Calculated properties

- the gas-phase dissociative electron attachment e⁻ + Nb(NtBu)H → NbH + NtBu⁻: r2SCAN-D4//ωB97X-D3(BJ) (remark: not checked against measurements) thermodynamic threshold (T = 0 K) 4.96 eV
- the gas-phase dissociative ionization e⁻ + BMe2(NSi2H6) → BMe2 + NSi2H6⁺ (rearranged) + 2 e⁻: CCSD(T)//ωB97X-D3(BJ) (remark: not checked against measurements) thermodynamic threshold (T = 0 K) 11.59 eV
- gas-phase dissociative electron attachment e⁻ + NHMe → CH3 + NH⁻, parent molecule: methylaminyl radical: ωB97M-V//ωB97X-D3(BJ) (remark: not checked against measurements) thermodynamic threshold (T = 0 K) 3.04 eV
- the gas-phase dissociative ionization e⁻ + SnCl2Br → SnCl2⁺ + Br + 2 e⁻: B2GP-PLYP-D3(BJ)//ωB97X-D3(BJ) (remark: not checked against measurements) thermodynamic threshold (T = 0 K) 11.25 eV